DFT results

Formula; Space group; Case; Functional; Remark; Result
Ru (ruthenium); P6_3/mmc; ordered Li-for-Ru substitution (1 per 16 Ru sites), neutral Ru15Li cell of symmetry P-6m2, in tension along [0001], other stresses relaxed; RPBE; "not checked against measurements; earlier instabilities weren't tested; the pure host has one before its peak"; "ideal tensile strength (ITS, first local maximum in true stress) 28.0 GPa; engineering tensile strain at peak stress 15 %; relative change in ideal tensile strength (ITS) compared with the undoped material -29.6 %"
GaN (gallium nitride); F-43m; in tension along [100], other stresses relaxed; RPBE; "the same calculation in r2SCAN missed its lab check; in r2SCAN an instability sets in before the peak"; ideal tensile strength (ITS, first local maximum in true stress) 59.9 GPa